Simulation summary

| Compound | Symmetry | Case | Functional | Nearest-neighbour Mg–As distance, charge state 0 [Å] | off-center distance of the Mg dopant, charge state 0 [Å] | Nearest-neighbour Mg–As distance, charge state -1 [Å] | off-center distance of the Mg dopant, charge state -1 [Å] |
|---|---|---|---|---|---|---|---|
| cubic Al8SbAs7 | F-43m | Mg_Al defect, ordered alloy, 16e site, first shell of 3 As and 1 Sb atoms, mean neighbour distance 2.49 Å | DFT-HSE06 | 2.53 | 0.12 | 2.54 | 0.10 |